DFT results

mBEEF gives Al substituting for Si in Ba2SiS4 [P21/m] (1 in 4) a calculated largest energy gap near the Fermi level of 3.530 eV and a calculated energy separation between the highest filled and lowest empty states of 0.000 eV.